Computed values

RPA@PBEsol run on tetragonal RuFe₂Cr in No. 119 (remark: doubtful: it includes the strain energy of another functional's geometry) finished: heat of formation = 0.13 eV per atom
SevenNet-l3i5 (machine-learned potential) run on orthorhombic RhCoLa₂Sr₂ in No. 38, 1 + 1 superlattice finished: heat of formation = -0.29 eV per atom
r²SCAN run on trigonal Ga₂B₂P₃Sb in No. 156 finished: heat of formation = -0.04 eV per atom
PBEsol run on rhombohedral ordered Ni₃Si₀.₅Ge₀.₅ in No. 166, 2 + 2 superlattice finished: heat of formation = -0.43 eV per atom
MACE-MPA-0 (machine-learned potential) run on tetragonal Pt₂B in No. 123 finished: heat of formation = -0.06 eV per atom
PBEsol run on Ni2TeSe3S3 in P-31m, 2 + 2 superlattice finished: heat of formation = -0.16 eV per atom
HSE06 run on tetragonal ordered InBr₀.₅Cl₀.₅ in No. 123, 1 + 1 superlattice finished: heat of formation = -0.77 eV per atom
rev-vdW-DF2 run on Po₃Bi₂, two-dimensional crystal finished: heat of formation = -0.04 eV per atom